{"compound": "gold", "space_group": "Fm-3m, no. 225", "system": "(001) slab, 6.2 Å film", "method": "rSCAN", "density of states within about 0.2 eV of the Fermi level [states/eV per atom]": 0.282}
{"compound": "α-aluminium", "system": "substitutional Si atom (Si_Al), 1 in 27", "method": "DFT (r2SCAN)", "remark": "doubtful: the k-mesh, or the interpolation on it, may be too coarse", "density of states within about 0.4 eV of the Fermi level [states/eV per atom]": 0.409}
{"compound": "NbW intermetallic", "space_group": "Cmmm, no. 65", "system": "(100) slab, 6.5 Å film", "method": "DFT-PBE", "surface energy [J/m2]": 3.41}
{"compound": "Ga4Al3Sb7 (gallium aluminum antimonide)", "space_group": "R3m, no. 160", "system": "neutral antisite Ga on the Sb sublattice (Ga_Sb) (site 7 of 7), 42-atom cell", "method": "WC", "calculated gap between filled and empty levels [eV]": 0.000}
{"compound": "NbSSe", "system": "Bi substituting for Nb in a sheet, 25% Bi", "method": "GFN1-xTB (tight binding)", "density of states within about 0.4 eV of the Fermi level [states/eV per atom]": 0.763}
{"compound": "ScGaYAlN4", "space_group": "Pm", "system": "neutral Y-on-Sc antisite, 32-atom cell, from the pure elements", "method": "MACE-MPA-0 (machine-learned potential)", "formation energy [eV]": 0.34}
{"compound": "SnPbSi4Ge6", "space_group": "Cm, no. 8", "system": "(010) slab, 12.2 Å film", "method": "DFT-PBEsol", "calculated band gap [eV]": 0.00}
{"compound": "In5GaAl2P6Sb2", "space_group": "Fmm2", "method": "SCAN", "remark": "doubtful: it includes the strain energy of another functional's geometry", "energy of mixing from Ga3AlP3Sb and In3AlP3Sb in the Pmm2 structure [meV/atom]": 2.551}